Formula & Symmetry & System & Theory & Remark & Calculated lowest direct bandgap [eV] & lab value \\
\hline
NaLuO₂ & R3m & lattice parameters set to NaScO₂ values & HSE06 hybrid DFT & - & 6.097 & - \\
GaGe2Sb & I-42d & - & HISS & doubtful & 0.747 & - \\
Li2HfBr2I4 & C2/m & - & HSE06 hybrid DFT & - & 3.220 & - \\
ZrSiGe₂O₈ & Immm & at 5 GPa & SCAN0 & - & 5.889 & - \\
La2Zr2O5Te2 & I4/mmm & at 6 GPa & HSE06 hybrid DFT & - & 1.501 & - \\
GaAl₄P₅ & R3m & lattice parameters set to GaAl₄As₅ values & HSE06 hybrid DFT & - & 2.478 & - \\
Ga₂In₂AlN₅ & R3̄m & lattice parameters set to Sc₂In₂AlN₅ values & r2SCAN meta-GGA & - & 1.273 & - \\
cinnabar (HgS) & - & - & r2SCAN+D3(BJ) & - & 1.724 & band gap = 2.1 eV (red HgS) \\
In₃AlN₃P & Cm & - & HSE06 hybrid DFT & - & 1.064 & - \\
zinc-blende InP & F-43m & +2.4% uniaxial strain along [110], other dimensions held & HSE06 hybrid DFT & - & 1.161 & unstrained InP (F-43m): band gap = 1.29 eV (298 K) \\
NiAs-type MgTe & P6₃/mmc & +1.5% equibiaxial strain in (0001) & HSE06 hybrid DFT & - & 2.329 & unstrained MgTe (zincblende, F-43m): band gap = 3.4 eV (direct, low temperature) \\
LaTeCl & Pnma & - & r2SCAN meta-GGA & - & 1.239 & - \\